We ran r2SCAN+rVV10 on LiGaZrCl6 (space group P-31c, #163) and found that its me* in the ab plane is 1.7 m_0 and its electron effective mass along [001] is 1.1 m_0.